When Nd₅Mg₄₁ in I4/m is calculated with DFT (r2SCAN) (remark: 4f levels left out), the calculated band gap is 0.00 eV. We ran r2SCAN + spin-orbit coupling on Pb₂In₂Si₂O₉ in Pna2₁ and found that its valence spin splitting is 0.00 meV, its conduction spin splitting is 0.00 meV and its conduction spin splitting coefficient α is 0.08 eV Å. When Lu₃Mn₃Ga₂Si in P6̄2m is calculated with DFT (r2SCAN), the magnetic moment is 0.00 μB per atom. When VFeIrGa in F-43m is calculated with DFT (r2SCAN), the formation energy is -0.40 eV per atom. We ran DFT (r2SCAN) on Rh₂SiSb in P2₁/m and found that its mean interband ε2 from 800 to 2500 nm is 18. When BaCu₄TiO(PO₄)₄ in P42₁2 is calculated with r2SCAN+U, the Curie Weiss temperature is -15 K. We ran DFT (r2SCAN) on NiCuSn₄ in P4/mmm and found that its quadrupole coupling size (Cu) is 0.540 MHz, its highest NQR line (Cu) is 0.270 MHz, its field gradient Vzz (Sn) is 3.64 ×10²¹ V/m² and its field gradient's asymmetry (Sn) is 0.98. We ran DFT (r2SCAN) on Sc₂HfAuN in P4/mmm and found that its unscreened plasma energy of free electrons is 2.48 eV, its lowest plasmon is 9.62 eV, its sunlight absorbed by an opaque piece is 54 %, its daylight through a 10 nm film is 24 %, its width of hyperbolic range is 0.00 eV and its mean interband ε2 from 800 to 2500 nm is 18. When La₁₂MgGe₅ in Immm is calculated with DFT (r2SCAN), the states at the Fermi level per eV per atom of its element (La 5d) is 0.99, the states at the Fermi level per eV per atom of its element (La 4f) is 0.088, the states at the Fermi level per eV per atom of its element (Ge 4s) is 0.021 and the states at the Fermi level per eV per atom of its element (Ge 4p) is 0.19. We ran r2SCAN+rVV10 on Rb₂AgCuCl₄ in Fddd and found that its electrons per atom (filled shells, Rb 4p) is 6.0, its band centre from the valence band top (filled shells, Rb 4p) is -10.94 eV, its electrons per atom (filled shells, Ag 4d) is 9.9, its band centre from the valence band top (filled shells, Ag 4d) is -3.24 eV, its electrons per atom (filled shells, Cu 3d) is 9.9 and its band centre from the valence band top (filled shells, Cu 3d) is -0.55 eV. When Fe₃Zn₂ in P1̄ is calculated with DFT (r2SCAN), the volume is 12.5 Å³ per atom. We ran DFT (r2SCAN) on LaRu₂Ga₂ in I4/mmm and found that its states at the Fermi level per eV per atom of its element (La 5d) is 0.61, its states at the Fermi level per eV per atom of its element (La 4f) is 0.077, its states at the Fermi level per eV per atom of its element (Ru 4d) is 1.29, its states at the Fermi level per eV per atom of its element (Ga 4s) is 0.042 and its states at the Fermi level per eV per atom of its element (Ga 4p) is 0.58. We ran r2SCAN shifted to the HSE06 gap on Ba2PuTaO6 in C2/m and found that its refractive index at long wavelengths is 2.13, its electronic permittivity is 4.53, its refractive index at 589 nm is 2.25, its birefringence at long wavelengths is 0.071, its birefringence at 589 nm is 0.123 and its onset of direct absorption at 1 per μm is 2.66 eV. When AgAu₂Al₂ in P4/mbm is calculated with DFT (r2SCAN), the colour CIELAB (L*) is 90, the colour CIELAB (a*) is 1, the colour CIELAB (b*) is 2 and the colour CIELAB (C*) is 2. When Ta₄CoB in P4/mcc is calculated with DFT (r2SCAN), the volume is 14.5 Å³ per atom. When NaMgHgSb in F4̄3m is calculated with DFT (r2SCAN), the formation energy is -0.37 eV per atom. When SrY₃Ir₈ in R3m is calculated with DFT (r2SCAN), the volume is 18.1 Å³ per atom. We ran DFT (r2SCAN) on Mg₄Ga₅Sn in P4/mmm and found that its width of hyperbolic range is 0.00 eV and its mean interband ε2 from 800 to 2500 nm is 62. We ran r2SCAN+rVV10 on C26H32N10NiS2 in P-1 and found that its magnetisation is 0.033 T. When GeSbCl in P2/m is calculated with r2SCAN+rVV10, the electron mass (along b) is 0.18 m_e, the electron mass (at 7° from a) is 0.24 m_e and the electron mass (at 7° from the normal to the ab plane) is 1.4 m_e. We ran DFT (r2SCAN) on Ag₁₀Si₄O₁₃ in P1̄ and found that its elastic constant (C11) is 110 GPa, its elastic constant (C12) is 72.5 GPa, its elastic constant (C13) is 65.5 GPa, its elastic constant (C22) is 81.8 GPa, its elastic constant (C23) is 55.5 GPa and its elastic constant (C33) is 113 GPa. We ran DFT (r2SCAN) on Sc₂Te in Immm and found that its nearest neighbours (Sc–Sc) is 2.87 Å and its nearest neighbours (Sc–Te) is 2.96 Å. We ran DFT (r2SCAN) on LuZn₂ in Imma and found that its plasma frequency is 4.78 eV, its rms Fermi velocity is 6.12 ×10⁵ m/s, its resistivity times mean free path is 13.9 ×10⁻¹⁶ Ω m², its lowest plasma frequency is 4.13 eV, its highest plasma frequency is 5.46 eV and its resistivity times mean free path along best axis is 11.8 ×10⁻¹⁶ Ω m². When Cd₂PdCl₈ in C2/m is calculated with DFT (r2SCAN), the r2SCAN gap without the coupling is 1.49 eV.